| crystal | symmetry | theory | result |
|---|---|---|---|
| Sn₃Au₃K(011) | Pmmn | r2SCAN | work function φ 3.12 eV |
| Pt₈Si₃ | I4/mcm | r2SCAN | volume per atom 14.8 Å3/atom |
| Ba5Cd4Zn6O15 | C2/m | LDA | E_form -1.97 eV/atom |
| sodium hexachloropalladate(IV) (Na₂PdCl₆) | R3̄ | HSE06+D3 | volume per atom 22.4 Å3/atom |
| Na2SrGeO4 | P-421c | r2SCAN | density 4.09 g/cm³; energy relative to competing phases 39 meV atom⁻¹; cohesive energy per atom 4.61 eV/atom |
| actinium oxyiodide (AcOI) | P4/nmm | r2SCAN+D4 | volume per atom 27.8 Å3/atom |
| Rh₃P₂ | P4̄m2 | r2SCAN | magnetic moment 0.00 μB per atom |
| La₂C₂Te(113) | Cmcm | r2SCAN+rVV10 | surface energy σ 1.02 J m-2 |
| NbIO₆ | R3̄ | r2SCAN+rVV10 | volume per atom 12.1 Å3/atom |
| HgPbCl₆ | C2 | r2SCAN+rVV10 | magnetic moment 0.00 μB per atom |
| WS2, doped with 10^20.46 cm⁻³ Ta, grown at 900 °C with anion share 0.45 | - | VASP (PBEsol with hybrid band edges) | decimal logarithm of the hole number density per cubic centimetre 19.65; log₁₀(solubility/cm⁻³) 20.51; μ − μ_sat -0.116 eV |
| Al₂NiTb | Cmcm | r2SCAN | E_form -0.68 eV/atom |
| PrPt6B2 | R-3m | r2SCAN | E_form -0.72 eV/atom |
| ZrBa₃O₅ | P4/mmm | PBE | E_form -2.95 eV/atom |
| BaLaSi | P4/nmm | PBE | magnetic moment 0.00 μB per atom |
| ThGeS(001) | P4/nmm | r2SCAN | surface energy σ 0.52 J m-2 |